Calculated properties

[G0W0 with spin-orbit coupling] trigonal ordered Mg0.5Zn0.5O [No. 156]: theoretical band gap = 4.03 eV [experimental value: Mg0.5Zn0.5O (alloy): band gap 4.5 eV (film)]
[HSE] tetragonal ordered Mg2.75Hg0.25As2 [No. 80]: theoretical band gap = 1.47 eV